Computed values

crystal, space group, system, functional, remark, E_surf [J m⁻²]
monoclinic TaW5, C2/m, "(100) facet, 19.0 Å film", r2SCAN+SOC, doubtful: it includes the strain energy of another functional's geometry, 4.3
hexagonal Y3Pd3Ag2, P6_3/mcm, "(10-11) facet, 4.4 Å film", hybrid DFT (HSE06), doubtful: it includes the strain energy of another functional's geometry, 1.1
rhombohedral Nb3W4, R-3m, "(0001) facet, 12.9 Å film", mBEEF, doubtful: it includes the strain energy of another functional's geometry, 3.0
Bi2O2Se, C2/c, "(100) surface, 8.3 Å film", DFT (r2SCAN), -, 0.2
monoclinic Ta2WMo6, C2/m, "(110) facet, 8.4 Å film", DFT (r2SCAN), -, 3.4
PbFCl-type HoSF, -, "(100) facet, 7.5 Å film", DFT (PBEsol), -, 0.8
orthorhombic Ni5Ge, Cmme, "(110) facet, 8.1 Å film", AM05, doubtful: it includes the strain energy of another functional's geometry, 2.2
hexagonal Y3RhGa3Sn2, P-62m, "(10-10) facet, 6.2 Å film", DFT (LDA), doubtful: it includes the strain energy of another functional's geometry, 1.2